Computed values

compound & symmetry & functional & remark & result \\
\hline
IrBr$_{3}$ & C2/m & r²SCAN+rVV10//rev-vdW-DF2 & not checked against measurements; has imaginary modes & G$_{f}$ at 200 °C vs. solid Ir and Br$_{2}$ gas at 1 bar (harmonic) -0.297 eV per atom; G$_{f}$ at 300 °C vs. solid Ir and Br$_{2}$ gas at 1 bar (harmonic) -0.234 eV per atom; G$_{f}$ at 400 °C vs. solid Ir and Br$_{2}$ gas at 1 bar (harmonic) -0.171 eV per atom \\
δ-Ni$_{2}$Al$_{3}$ & - & r²SCAN+rVV10//rev-vdW-DF2 & not checked against measurements & harmonic formation free energy at 200 °C -0.608 eV per atom; harmonic formation free energy at 300 °C -0.604 eV per atom; harmonic formation free energy at 400 °C -0.600 eV per atom \\
Pd$_{3}$B & Pnma & RPBE//rev-vdW-DF2 & not checked against measurements; counts from a falsely ferromagnetic state of an element & harmonic formation free energy at 200 °C -0.281 eV per atom; harmonic formation free energy at 300 °C -0.284 eV per atom; harmonic formation free energy at 400 °C -0.287 eV per atom \\
rock-salt TiC & Fm$\bar{3}$m & RPBE//rev-vdW-DF2 & not checked against measurements & harmonic formation free energy at 200 °C -0.797 eV per atom; harmonic formation free energy at 300 °C -0.792 eV per atom; harmonic formation free energy at 400 °C -0.787 eV per atom \\
Sc$_{3}$P$_{2}$ & Pnma & r²SCAN+rVV10//rev-vdW-DF2 & not checked against measurements; counts from a magnetic state of an element, which rev-vdW-DF2 finds nonmagnetic & ΔG$_{f}$(200 °C) in the harmonic approximation, relative to solid Sc and black P -1.431 eV per atom; ΔG$_{f}$(300 °C) in the harmonic approximation, relative to solid Sc and black P -1.427 eV per atom; ΔG$_{f}$(400 °C) in the harmonic approximation, relative to solid Sc and black P -1.422 eV per atom \\
Ru$_{4}$Al$_{13}$ & C2/m & RPBE//rev-vdW-DF2 & not checked against measurements & harmonic formation free energy at 200 °C -0.488 eV per atom; harmonic formation free energy at 300 °C -0.485 eV per atom; harmonic formation free energy at 400 °C -0.482 eV per atom \\
Hf$_{5}$Si$_{4}$ & P4$_{1}$2$_{1}$2 & optB88-vdW//rev-vdW-DF2 & not checked against measurements & harmonic formation free energy at 200 °C -0.712 eV per atom; harmonic formation free energy at 300 °C -0.709 eV per atom; harmonic formation free energy at 400 °C -0.706 eV per atom \\
boron carbide (B$_{13}$C$_{2}$) & - & RPBE//rev-vdW-DF2 & not checked against measurements & harmonic formation free energy at 200 °C -0.084 eV per atom; harmonic formation free energy at 300 °C -0.085 eV per atom; harmonic formation free energy at 400 °C -0.086 eV per atom \\
HfI$_{4}$ & C2/c & rev-vdW-DF2 & not checked against measurements; has imaginary modes & G$_{f}$ at 200 °C vs. solid Hf and I2 gas at 1 bar (harmonic) -0.901 eV per atom; G$_{f}$ at 300 °C vs. solid Hf and I2 gas at 1 bar (harmonic) -0.840 eV per atom; G$_{f}$ at 400 °C vs. solid Hf and I2 gas at 1 bar (harmonic) -0.781 eV per atom \\
Ir2P & Fm-3m & optB88-vdW//rev-vdW-DF2 & not checked against measurements & ΔG$_{f}$(200 °C) in the harmonic approximation, relative to solid Ir and black P -0.318 eV per atom; ΔG$_{f}$(300 °C) in the harmonic approximation, relative to solid Ir and black P -0.317 eV per atom; ΔG$_{f}$(400 °C) in the harmonic approximation, relative to solid Ir and black P -0.316 eV per atom \\
Ti3Al & P63/mmc & r²SCAN+rVV10//rev-vdW-DF2 & not checked against measurements & harmonic formation free energy at 200 °C -0.289 eV per atom; harmonic formation free energy at 300 °C -0.285 eV per atom; harmonic formation free energy at 400 °C -0.280 eV per atom \\
zinc-blende BP & F-43m & r²SCAN+rVV10//rev-vdW-DF2 & not checked against measurements & formation free energy at 200 °C with harmonic phonons, referenced to α-boron and black phosphorus -0.469 eV per atom; formation free energy at 300 °C with harmonic phonons, referenced to α-boron and black phosphorus -0.464 eV per atom; formation free energy at 400 °C with harmonic phonons, referenced to α-boron and black phosphorus -0.458 eV per atom \\
shcherbinaite (V$_{2}$O$_{5}$) & - & RPBE//rev-vdW-DF2 & not checked against measurements; has imaginary modes & G$_{f}$ at 200 °C vs. solid V and O$_{2}$ gas at 1 bar (harmonic) -1.828 eV per atom; G$_{f}$ at 300 °C vs. solid V and O$_{2}$ gas at 1 bar (harmonic) -1.764 eV per atom; G$_{f}$ at 400 °C vs. solid V and O$_{2}$ gas at 1 bar (harmonic) -1.701 eV per atom \\
Ta$_{5}$N$_{6}$ & P6$_{3}$/mcm & optB88-vdW//rev-vdW-DF2 & not checked against measurements & G$_{f}$ at 200 °C vs. solid Ta and N$_{2}$ gas at 1 bar (harmonic) -1.042 eV per atom; G$_{f}$ at 300 °C vs. solid Ta and N$_{2}$ gas at 1 bar (harmonic) -0.989 eV per atom; G$_{f}$ at 400 °C vs. solid Ta and N$_{2}$ gas at 1 bar (harmonic) -0.937 eV per atom \\
cubic Sc2O3 & Ia-3 & optB88-vdW//rev-vdW-DF2 & not checked against measurements & G$_{f}$ at 200 °C vs. solid Sc and O$_{2}$ gas at 1 bar (harmonic) -3.555 eV per atom; G$_{f}$ at 300 °C vs. solid Sc and O$_{2}$ gas at 1 bar (harmonic) -3.496 eV per atom; G$_{f}$ at 400 °C vs. solid Sc and O$_{2}$ gas at 1 bar (harmonic) -3.437 eV per atom \\
Ti$_{8}$C$_{5}$ & R$\bar{3}$m & r²SCAN+rVV10//rev-vdW-DF2 & not checked against measurements & harmonic formation free energy at 200 °C -0.869 eV per atom; harmonic formation free energy at 300 °C -0.864 eV per atom; harmonic formation free energy at 400 °C -0.860 eV per atom \\